DFT results

hexagonal Gd2O3 (space group P-3m1), (11-20) surface, 7.4 Å film by EV93 => largest single-site spin moment (m_max) 6.749 Bohr magnetons
TiSi4C5 (space group Imm2), neutral Ti vacancy, 50-atom cell by DFT-HSE06 (remark: doubtful: two programs disagree under PBEsol) => largest single-site spin moment (m_max) 0.480 Bohr magnetons
CrNaRb₂F₆(110) (space group Fm3̄m), slab thickness = 11.9 Å by DFT-r2SCAN => largest single-site spin moment (m_max) 2.548 Bohr magnetons
NiCu2Al2, (0001) film, about 10 Å thick (on the ordered crystal's own axes), with Mn for the outermost Al by DFT-HSE06 => largest single-site spin moment (m_max) 4.207 Bohr magnetons
WLa₂O₆ (space group P2₁/c), substitutional Cl impurity at the O site (site 2 of 3), with 8.33% chlorine by DFT-PBEsol (remark: doubtful: two programs disagree under PBEsol) => largest single-site spin moment (m_max) 0.298 Bohr magnetons
VInCaF₆ (space group P312) by PBEsol+U => largest single-site spin moment (m_max) 1.894 Bohr magnetons
NiFeSr₂O₆ (space group Fm3̄m), neutral Fe-on-Ni antisite defect, 40-atom host supercell by DFT-r2SCAN => largest single-site spin moment (m_max) 2.949 Bohr magnetons
VHfO₄ (space group C2/m) by DFT-PBEsol => largest single-site spin moment (m_max) 0.754 Bohr magnetons